Computed values

compound	symmetry	system	method	remark	result
carbon	Fd-3m	Se_C center, charge state q = 0	r2SCAN + T-matrix and Boltzmann transport	this method missed its lab check	defect density required to reduce the lattice thermal conductivity by 10% at 300 K 7.3e+17 cm^-3; defect density required to reduce the lattice thermal conductivity by 50% at 300 K 1.1e+19 cm^-3
4H-carborundum	-	S_C center, 4H, C h-site, charge state 0, isotropic average	r2SCAN + T-matrix and Boltzmann transport	this method missed its lab check	defect density required to reduce the lattice thermal conductivity by 10% at 300 K 7.8e+18 cm^-3; defect density required to reduce the lattice thermal conductivity by 50% at 300 K 1.6e+20 cm^-3
aluminium arsenide	-	Zn_Al center, charge state -1, free-carrier scattering neglected	PBEsol (partly with r2SCAN force constants) + T-matrix and Boltzmann transport	the same calculation in r2SCAN missed its lab check on dopants that give free carriers; the defect's scattering is probably a little low	defect density required to reduce the lattice thermal conductivity by 10% at 300 K 1.1e+19 cm^-3; defect density required to reduce the lattice thermal conductivity by 50% at 300 K 1.8e+20 cm^-3
alpha-Al2O3	R-3c	Sr on Al's site, charge -1, Sr relaxed off the site, no free-carrier scattering, averaged over directions	r2SCAN + T-matrix and Boltzmann transport	this method missed its lab check on dopants that give free carriers; the defect's scattering is probably a little low	defect density required to reduce the lattice thermal conductivity by 10% at 300 K 1.9e+19 cm^-3; defect density required to reduce the lattice thermal conductivity by 50% at 300 K 3.4e+20 cm^-3
cubic diindium trioxide	-	Zn_i center, charge state +2, free-carrier scattering neglected	r2SCAN + T-matrix and Boltzmann transport	this method missed its lab check on dopants that give free carriers; the defect's scattering is probably a little low	defect density required to reduce the lattice thermal conductivity by 10% at 300 K 1.4e+19 cm^-3; defect density required to reduce the lattice thermal conductivity by 50% at 300 K 2.8e+20 cm^-3
IGZO	R3m	Li_Ga center, orientationally averaged, ordered configuration, -2 charge state, without scattering by free carriers	r2SCAN + T-matrix and Boltzmann transport	this method missed its lab check on dopants that give free carriers; the defect's scattering is probably a little low; the real, disordered material conducts heat much less well	defect density required to reduce the lattice thermal conductivity by 10% at 300 K 5.7e+19 cm^-3
monoclinic HfO2	P21/c	Al on Hf's site, charge +1, no free-carrier scattering, averaged over directions	HSE06 (partly with r2SCAN force constants) + T-matrix and Boltzmann transport	the same calculation in r2SCAN missed its lab check on dopants that give free carriers; the defect's scattering is probably a little low; the host's anharmonic force constants fit less well than usual; rough, as a distortion around the defect is nearly unstable	defect density required to reduce the lattice thermal conductivity by 10% at 300 K 2.1e+19 cm^-3; defect density required to reduce the lattice thermal conductivity by 50% at 300 K 3.3e+20 cm^-3
beta-gallium sesquioxide	C2/m	H_i center, charge state +1, free-carrier scattering neglected, directionally averaged	PBEsol (partly with r2SCAN force constants) + T-matrix and Boltzmann transport	the same calculation in r2SCAN missed its lab check on dopants that give free carriers; the defect's scattering is probably a little low; rough, as an atom is too loosely held to be harmonic	defect density required to reduce the lattice thermal conductivity by 10% at 300 K 7e+19 cm^-3
zinc-blende GaAs	F-43m	Er on Ga's site, neutral	r2SCAN + T-matrix and Boltzmann transport	this method missed its lab check	defect density required to reduce the lattice thermal conductivity by 10% at 300 K 3.2e+18 cm^-3; defect density required to reduce the lattice thermal conductivity by 50% at 300 K 8.4e+19 cm^-3
aluminium nitride	-	As_N center, neutral defect, directionally averaged	r2SCAN + T-matrix and Boltzmann transport	this method missed its lab check	defect density required to reduce the lattice thermal conductivity by 10% at 300 K 2.8e+18 cm^-3; defect density required to reduce the lattice thermal conductivity by 50% at 300 K 5.3e+19 cm^-3
gallium mononitride	-	Se_N center, charge state +1, free-carrier scattering neglected, directionally averaged	HSE06 (partly with r2SCAN force constants) + T-matrix and Boltzmann transport	the same calculation in r2SCAN missed its lab check on dopants that give free carriers; the defect's scattering is probably a little low	defect density required to reduce the lattice thermal conductivity by 10% at 300 K 6.8e+18 cm^-3; defect density required to reduce the lattice thermal conductivity by 50% at 300 K 1.1e+20 cm^-3
MgO	Fm-3m	vacancy on O's site, neutral	PBEsol (partly with r2SCAN force constants) + T-matrix and Boltzmann transport	the same calculation in r2SCAN missed its lab check; the change in the bonds probably reaches beyond the atoms calculated; a lower structure may have been missed; this charge state may not be the stable one	defect density required to reduce the lattice thermal conductivity by 10% at 300 K 1.4e+20 cm^-3
zinc-blende GeSi	-	Br_Ge center, ordered structure, +1 charge state, electron-phonon scattering neglected	r2SCAN + T-matrix and Boltzmann transport	this method missed its lab check on dopants that give free carriers; rough, as its electronic state depends on the k-points; the real, disordered material conducts heat much less well; rough, as an atom is too loosely held to be harmonic	defect density required to reduce the lattice thermal conductivity by 10% at 300 K 8e+17 cm^-3; defect density required to reduce the lattice thermal conductivity by 50% at 300 K 1.9e+19 cm^-3
germanium	-	Na_i center, charge state +1, free-carrier scattering neglected	PBEsol (partly with r2SCAN force constants) + T-matrix and Boltzmann transport	the same calculation in r2SCAN missed its lab check on dopants that give free carriers; the host's gap nearly or wholly closes in this functional	defect density required to reduce the lattice thermal conductivity by 10% at 300 K 3.6e+19 cm^-3; defect density required to reduce the lattice thermal conductivity by 50% at 300 K 9.4e+20 cm^-3
indium monophosphide	-	O_i center, charge state q = 0	r2SCAN + T-matrix and Boltzmann transport	this method missed its lab check; rough, as an atom is too loosely held to be harmonic	defect density required to reduce the lattice thermal conductivity by 10% at 300 K 2.9e+18 cm^-3; defect density required to reduce the lattice thermal conductivity by 50% at 300 K 5e+19 cm^-3
rutile SnO2	P42/mnm	As on Sn's site, charge +1, no free-carrier scattering, averaged over directions	r2SCAN + T-matrix and Boltzmann transport	this method missed its lab check on dopants that give free carriers; the defect's scattering is probably a little low	defect density required to reduce the lattice thermal conductivity by 10% at 300 K 6.3e+19 cm^-3